First-principles data

rocksalt TaC (space group Fm-3m), indium-on-tantalum substitution (In_Ta), substituted fraction x = 1/27 by hybrid DFT (HSE06) -> ΔE_sub 5.15 eV
ordered Ba0.5Ca0.5AgAs (space group P-3m1), gold-on-silver substitution (Au_Ag), substituted fraction x = 1/8 by hybrid DFT (HSE06) (remark: doubtful: it includes the strain energy of another functional's geometry) -> ΔE_sub -0.29 eV